Simulation summary

- Si(100)-(2×1), with one Cl on each dimer atom, etch step ClF3(g) → ClF (near the surface, with no covalent bond to it) + F (held as an anion, near the surface but with no covalent bond to it) + F (on the site's own Si), with the surface's Si-Si parted (the first reaction of ClF3 near the Si-Si dimer bond of (*Si)2(*SiCl)SiCl), 1.18 nm² cell: r²SCAN+rVV10 (remark: the path was followed in a higher electronic state) outward dipole moment of the cell with the products adsorbed, relative to the unreacted surface -0.10 e Å
- amorphous SiO2 surface bearing 4.1 OH per square nanometer, etch step (*O)SiF3 + CHF3(g) → *OCHF2 + SiF4(g) (CHF3 breaking the last Si-O back bond; once the site has reacted with 2 HF), surface Si with pre-reaction bonds to F of 1.56, 1.57 and 1.57 Å and to O of 1.60 Å, of which the 1.60 Å one breaks, lateral cell area 1.45 nm²: r²SCAN+rVV10 (remark: one patch of a glass that a learned potential made; one site of one small amorphous model; the saddle may be that of another motion; the surface is metastable, as it has a lower form) change in surface-normal dipole per cell at the TS vs. the pre-reaction surface (outward positive) -0.28 e Å
- Si(001)-(2×1):H, reaction GaCH3(g) + H* → GaH(CH3)* (insertion in a surface bond) at a surface Ge atom next to Ge, computational cell spanning 2.36 nm^2: r²SCAN+rVV10 out-of-plane dipole moment change per cell from the starting surface to the transition state (outward positive) 0.08 e Å, Hirshfeld net atomic charge of the reacting germanium in the activated complex 0.02 e, Hirshfeld net atomic charge of the reacting hydrogen in the activated complex -0.08 e, Hirshfeld net atomic charge of the reacting gallium in the activated complex 0.27 e, Δμz (outward), adsorbed-product state minus pre-step surface 0.12 e Å
- (OH + H)/Ge(100)-(2×1) (one pair on each dimer, every OH on the same side of the row), etch step (*Ge)2(*GeH)Ge(OH) + HF(g) + H2O(g) → (*Ge)2GeF(OH) + *GeH2 + H2O(g) (HF breaking the Ge-Ge dimer bond, with H2O as the proton's relay), at the Ge whose 2.51 Å bond ruptures, initially bound to O at 1.80 Å and to Ge at 2.44, 2.45 and 2.51 Å, lateral cell area 1.28 nm²: r²SCAN+rVV10 change in surface-normal dipole per cell at the TS vs. the pre-reaction surface (outward positive) 0.38 e Å, Hirshfeld (stockholder) charge of the reacting fluorine atom in the activated complex -0.15 e, Hirshfeld (stockholder) charge of the reacting oxygen atom in the activated complex -0.17 e, outward dipole difference per cell, μ_final − μ_initial, between the surfaces after and before the step, with any gaseous product desorbed -0.05 e Å